Within r²SCAN with HSE06 band edges, a N_O center in orthorhombic Ge2ON2 (Cmc21) is found to have a zero-phonon line for electron capture in charge state 0 of 2.27 eV, a reorganization energy for electron capture by the q = 0 defect of 1.02 eV, an average vibrational quantum for electron capture by a centre of charge 0 of 58 meV, a lower bound on the HR factor for electron capture at charge 0 of 17.6, a classical activation energy for non-radiative electron capture by a centre of charge 0 of 0.38 eV and an emission peak energy for radiative electron capture in charge state 0 of 1.25 eV.
Within r²SCAN with HSE06 band edges, a Fe_Zn center in chalcopyrite ZnGeP2 (I-42d) is found to have a zero-phonon line for hole capture in charge state -1 of 0.98 eV, a Franck-Condon shift dFC for capture of a hole by a center of charge -1 of 0.15 eV, a mean phonon energy of the q → q + 1 hole-capture transition with q = -1 of 33 meV, a lower bound on the electron–phonon coupling strength (Huang–Rhys S) for hole capture at defect charge -1 of 4.6, a classical activation barrier to radiationless hole capture at a centre of charge -1 of 1.15 eV and an emission maximum assuming radiative hole capture by a center of charge -1 of 0.83 eV.
Within r²SCAN with HSE06 band edges, a H_i center in monoclinic ZnRhF5 (C2/c) is found to have a zero-phonon line for hole capture in charge state 0 of 2.01 eV, a Franck-Condon shift dFC for capture of a hole by a center of charge 0 of 0.77 eV, a mean phonon energy of the q → q + 1 hole-capture transition with q = 0 of 53 meV, a lower bound on the electron–phonon coupling strength (Huang–Rhys S) for hole capture at defect charge 0 of 14.5, a classical activation barrier to radiationless hole capture at a centre of charge 0 of 0.49 eV and an emission maximum assuming radiative hole capture by a center of charge 0 of 1.24 eV.
Within r²SCAN+rVV10 with HSE06 band edges, a V_Se center in 2H-MoSe2 is found to have a zero-phonon line for hole capture in charge state -1 of 0.94 eV, a Franck-Condon shift dFC for capture of a hole by a center of charge -1 of 0.08 eV, an emission maximum assuming radiative hole capture by a center of charge -1 of 0.86 eV and a FWHM at room temperature of the luminescence from hole capture by a centre of charge -1 of 0.15 eV.
A Ca_Y center in beta-YF3 was studied in r²SCAN with HSE06 band edges (remark: further charges may be stable), where its zero-phonon line for electron capture in charge state 0 equals 8.07 eV, its reorganization energy for electron capture by the q = 0 defect equals 2.67 eV, its average vibrational quantum for electron capture by a centre of charge 0 equals 54 meV, its lower bound on the HR factor for electron capture at charge 0 equals 49.1, its classical activation energy for non-radiative electron capture by a centre of charge 0 equals 2.73 eV and its emission peak energy for radiative electron capture in charge state 0 equals 5.40 eV.
Within r²SCAN with HSE06 band edges, a N_O center in tetragonal YNbO4 (I41/a) (remark: further charges may be stable) is found to have a zero-phonon line for electron capture in charge state 0 of 3.56 eV, a reorganization energy for electron capture by the q = 0 defect of 1.23 eV, an average vibrational quantum for electron capture by a centre of charge 0 of 58 meV, a lower bound on the HR factor for electron capture at charge 0 of 21.4, a classical activation energy for non-radiative electron capture by a centre of charge 0 of 1.10 eV and an emission peak energy for radiative electron capture in charge state 0 of 2.33 eV.
Within r²SCAN+rVV10 with HSE06 band edges, a Li_Cu center in orthorhombic CuC2N3 (Cmcm) (remark: Its formation energy is below zero at every Fermi level, so either the crystal takes up this defect in bulk, or a competing phase that would limit it isn't listed) is found to have a zero-phonon line for electron capture in charge state +1 of 3.03 eV, a reorganization energy for electron capture by the q = +1 defect of 0.45 eV, an average vibrational quantum for electron capture by a centre of charge +1 of 81 meV, a classical activation energy for non-radiative electron capture by a centre of charge +1 of 3.75 eV, an emission peak energy for radiative electron capture in charge state +1 of 2.59 eV and an emission FWHM at room temperature for electron capture in charge state +1 of 0.47 eV.
A V_Ga center in tetragonal MgGa2SiN4 (I-42m) was studied in r²SCAN with HSE06 band edges, where its zero-phonon line for electron capture in charge state -2 equals 1.27 eV, its reorganization energy for electron capture by the q = -2 defect equals 0.65 eV, its average vibrational quantum for electron capture by a centre of charge -2 equals 77 meV, its lower bound on the HR factor for electron capture at charge -2 equals 8.4, its classical activation energy for non-radiative electron capture by a centre of charge -2 equals 0.15 eV and its emission peak energy for radiative electron capture in charge state -2 equals 0.62 eV.
A V_Si center in orthorhombic BaSiO3 (P212121) was studied in r²SCAN with HSE06 band edges, where its zero-phonon line for hole capture in charge state -2 equals 3.31 eV, its Franck-Condon shift dFC for capture of a hole by a center of charge -2 equals 1.60 eV, its emission maximum assuming radiative hole capture by a center of charge -2 equals 1.71 eV and its FWHM at room temperature of the luminescence from hole capture by a centre of charge -2 equals 0.73 eV.
A La_i center in orthorhombic perovskite LaTmO3 was studied in r²SCAN with HSE06 band edges (remark: further charges may be stable), where its zero-phonon line for hole capture in charge state +1 equals 4.34 eV, its Franck-Condon shift dFC for capture of a hole by a center of charge +1 equals 0.99 eV, its emission maximum assuming radiative hole capture by a center of charge +1 equals 3.35 eV and its FWHM at room temperature of the luminescence from hole capture by a centre of charge +1 equals 0.60 eV.
An O_i center in hexagonal In3PO4 (P63) was studied in r²SCAN with HSE06 band edges (remark: further charges may be stable), where its zero-phonon line for electron capture in charge state -1 equals 0.60 eV, its reorganization energy for electron capture by the q = -1 defect equals 0.46 eV, its average vibrational quantum for electron capture by a centre of charge -1 equals 37 meV and its classical activation energy for non-radiative electron capture by a centre of charge -1 equals 0.01 eV.
Within HSE, O vacancy in cubic La2O3 (Ia-3) is found to have a zero-phonon line for hole capture in charge state +1 of 3.08 eV, a Franck-Condon shift dFC for capture of a hole by a center of charge +1 of 0.71 eV, a mean phonon energy of the q → q + 1 hole-capture transition with q = +1 of 49 meV, a lower bound on the electron–phonon coupling strength (Huang–Rhys S) for hole capture at defect charge +1 of 14.5, a classical activation barrier to radiationless hole capture at a centre of charge +1 of 1.96 eV and an emission maximum assuming radiative hole capture by a center of charge +1 of 2.37 eV.